Computed values

[transition-state theory on optB88-vdW//r2SCAN+rVV10] amorphous HfO₂ with 6.7 OH per 100 Å² of surface, reaction Hf(NMe2)4 → HfC8H24N4(H)* (in which the surface's O-H bond parts, with what it took from the surface in brackets; Hf(NMe2)4 = tetrakis(dimethylamido)hafnium) at a full inhibitor layer of p-toluidine (bound by toluidine + OH* → C7H8N* + H2O; 4.2 per nm²), 1.19 nm² cell, gas at 10 Pa (remark: not checked against measurements; a higher saddle may lie on the way; one patch of a glass that a learned potential made; with estimated vibrations): kB T² d ln k/dT for the reaction from the adsorbed state at 250 °C = 3.05 eV, log10 of the first-order rate constant for reaction of the adsorbed species, in s⁻¹, at 250 °C = -19.5, log10(forward TOF / s⁻¹) at 250 °C, without the back reaction = -26.8
[transition-state theory on rev-vdW-DF2//r2SCAN+rVV10] clean TiN (100) facet, reaction [C6H6N]* + RuCpEt(CO)2 → [C6H6N]Ru(C5H5)Et(CO)* + CO (RuCpEt(CO)2 = dicarbonyl(cyclopentadienyl)(ethyl)ruthenium) at a full inhibitor layer of aniline (bound by aniline → C6H6N* + ½ H2; 4.5 per nm²), less one molecule per cell,, 1.78 nm² cell, gas at 10 Pa (remark: not checked against measurements; from a constrained structure, not a true saddle; with estimated vibrations): log10 of the first-order rate constant for reaction of the adsorbed species, in s⁻¹, at 250 °C = -19.2
[optB88-vdW//r2SCAN+rVV10] (2×1)-O/W(110) with 1/2 ML of O at 3-fold sites, reaction Ru(EtCp)2 → C14H17Ru* + H* (by C-H scission, on the surface's metal atoms; Ru(EtCp)2 = bis(ethylcyclopentadienyl)ruthenium) at a full inhibitor layer of aniline (bound by aniline → C6H6N* + ½ H2; 3.5 per nm²), less one molecule per cell,, 1.70 nm² cell (remark: not checked against measurements): transition-state energy referenced to the reactants at infinite separation = 0.08 eV, surface reaction barrier starting from the adsorbed state = 1.46 eV, ΔETS, inhibited minus uninhibited surface, each at its best site = 0.48 eV, energy of the adsorbed products relative to the separated reactants = -0.86 eV
[transition-state theory on HSE06-D3(BJ)//r2SCAN+rVV10] amorphous SiO2 with 4.1 OH per nm², reaction O-H* + Ru(EtCp)2 → O-Ru(EtCp)* + EtCpH (Ru(EtCp)2 = bis(ethylcyclopentadienyl)ruthenium) at a full inhibitor layer of benzotriazole (bound by benzotriazole + OH* → C6H4N3* + H2O; 2.1 per nm²), less one molecule per cell,, 1.45 nm² cell, gas at 10 Pa (remark: not checked against measurements; one patch of a glass that a learned potential made; the reference layer relaxed to a lower form; the slab has a lower form; with estimated vibrations): log10 of the net rate per site in s⁻¹ at 150 °C, ignoring competing reactions = -14.8, log10 of the net rate per site in s⁻¹ at 250 °C, ignoring competing reactions = -11.2, log10 of the net rate per site in s⁻¹ at 350 °C, ignoring competing reactions = -8.8
[transition-state theory on optB88-vdW//r2SCAN+rVV10] pristine Ru(0001), reaction Ta(NtBu)(NMe2)3 → Ta(NtBu)(NMe2)2* + NMe2* (Ta(NtBu)(NMe2)3 = (tert-butylimido)tris(dimethylamido)tantalum) at a full inhibitor layer of (dimethylamino)trimethylsilane (bound by SiMe3(NMe2) → SiC5H14N* + ½ H2; 1.9 per nm²), 1.57 nm² cell, gas at 10 Pa (remark: not checked against measurements; from a constrained structure, not a true saddle; the inhibitors move aside, over an unknown barrier; with estimated vibrations): log10 of the first-order rate constant for reaction of the adsorbed species, in s⁻¹, at 250 °C = -12.0
[transition-state theory on r2SCAN+rVV10] amorphous Al₂O₃ with 7.2 OH per 100 Å² of surface, reaction C5H7O2* + H2O → Hacac + OH* at a full inhibitor layer of acetylacetone (enol) (bound by Hacac + OH* → C5H7O2* + H2O; 3.6 per nm²), 1.11 nm² cell, gas at 10 Pa (remark: this method missed its lab check on layers' densities and losses; one patch of a glass that a learned potential made; the slab has a lower form; the top comes before the co-reactant splits): kB T² d ln k/dT for the reaction from the adsorbed state at 250 °C = 1.35 eV, log10(A / s⁻¹) for the reaction from the adsorbed state at 250 °C = 13.4, log10 of the first-order rate constant for reaction of the adsorbed species, in s⁻¹, at 250 °C = 0.4, log10 of the rate constant of the reverse reaction in s⁻¹ at 250 °C = 11.9, lg of the reactive collision probability at the surface at 250 °C = -8.2
[transition-state theory on r2SCAN+rVV10] pristine Cu(111), tricarbonyl(trimethylenemethane)ruthenium adsorbed on a full inhibitor layer of 2,2,6,6-tetramethyl-3,5-heptanedione (enol) (bound by Hthd → C11H19O2* + ½ H2; 1.3 per nm²), less one molecule per cell,, 1.48 nm² cell (remark: not checked against measurements; the inhibitors move aside, over an unknown barrier; with estimated vibrations): lg(A/s⁻¹) for desorption of the undissociated molecule, T = 250 °C = 18.1, log10 of the first-order rate constant for molecular desorption in s⁻¹ at 150 °C = 3.1, log10 of the first-order rate constant for molecular desorption in s⁻¹ at 250 °C = 6.0, log10 of the first-order rate constant for molecular desorption in s⁻¹ at 350 °C = 7.9
[r2SCAN+rVV10] wurtzite CoO(0001) with 5.7 bridging OH per nm² (a model of cobalt's native oxide), reaction Ru(tmm)(CO)3 → C7H5O3Ru* + H* (by C-H scission, and then H2O leaves to the gas; Ru(tmm)(CO)3 = tricarbonyl(trimethylenemethane)ruthenium) at a full inhibitor layer of aniline (bound by aniline + OH* → C6H6N* + H2O; 3.6 per nm²), 1.40 nm² cell (remark: not checked against measurements; from a constrained structure, not a true saddle): transition-state energy referenced to the reactants at infinite separation = 1.21 eV, surface reaction barrier starting from the adsorbed state = 1.90 eV, ΔETS, inhibited minus uninhibited surface, each at its best site = 0.98 eV